Calculated properties

r2SCAN run on an O vacancy with added F near the interface of orthorhombic Hf0.5Zr0.5O2(100) on amorphous SiO2, 5.7 Å into the amorphous SiO2 from interface 1 (remark: one site in one model; not checked against measurements) finished: binding energy (positive if bound) relative to interstitial F 5.9 Å into the amorphous SiO2 (Fermi level at the CBM of orthorhombic Hf0.5Zr0.5O2) = 0.24 eV